[r²SCAN] Al₂Sc (space group #227), freestanding [110]-oriented nanowire, 0.46 nm in diameter,, wire stoichiometry Al₃Sc₂, 5 atoms in the 1D unit cell (remark: magnetic here, unlike the bulk, perhaps spuriously; a lower magnetic state may have been missed): maximum magnetic moment per atomic site = 0.39 μ_B, algebraically smallest magnetic moment on any atom (largest moment defined as positive) = -0.09 μ_B, signed sum of atomic magnetic moments in the 5-atom cell = 0.34 μ_B
[optB88-vdW on rev-vdW-DF2 geometries] uncoated beta-Mo₂N(001), ordered monolayer of the thiol C18H38S (R-SH → RS* + ½ H2, R = octadecyl), 3.69 molecules/nm², 2 per cell (remark: not checked against measurements; r2SCAN+rVV10's magnetism here may be an artefact; noisy by about 0.05 eV): work function of the unfunctionalized surface = 4.15 eV